DFT results

Task: estimate the r2SCAN result for Sn6Pt4As3Te3 (space group R3, rhombohedral).
Answer: mass density 8.73 g/cc, signed distance to the hull of all other phases (positive above) 52 meV/atom, crystal binding energy relative to isolated atoms 4.02 eV per atom and N(E_F) 0.24 per eV per atom

Task: estimate the r²SCAN+D4 result for Hg3O2F2 (space group P-1, triclinic).
Answer: mass density 9.48 g/cc